According to r²SCAN+SOC, InPd2 (Pnma, orthorhombic) has a density of states N(E) averaged over approximately E_F ± 0.4 eV of 0.392 states/eV per atom. According to DFT-HSE06, a substitutional W impurity at the Al site (W_Al) (site 2 of 2) in D022 vanadium trialuminide (I4/mmm, tetragonal) (with 16.7% tungsten) has a density of states N(E) averaged over approximately E_F ± 0.4 eV of 0.420 states/eV per atom. According to DFT (LDA), SnAg2Ca (Pmmn, orthorhombic) has a density of states N(E) averaged over approximately E_F ± 0.4 eV of 0.238 states/eV per atom. At the BEEF-vdW level, a substitutional Cl impurity at the C site (ClC) (site 2 of 3) in Nb8C3N5 (Amm2, orthorhombic) (1 in every 6 substituted) shows a density of states N(E) averaged over approximately E_F ± 0.4 eV of 0.351 states/eV per atom.